First-principles data

The etch step (*O)3Si(OH) + HF(g) + NH3(g) → (*O)2SiF(OH) + *OH + NH3(g) (HF breaking the Si-O back bond, with NH3 as the proton's relay) on amorphous SiO₂ with an OH coverage of 4.1 nm⁻² (at a site where one Si atom starts bonded to O at 1.60, O at 1.63, O at 1.64, O at 1.64 Å, 1.45 nm² cell) was studied in rev-vdW-DF2//r2SCAN+rVV10 (remark: not checked against measurements; a better way to the gas may need less; one patch of a glass that a learned potential made; one site of one small amorphous model; the surface is metastable, as it has a lower form), where its desorption energy of the gaseous product equals 0.70 eV.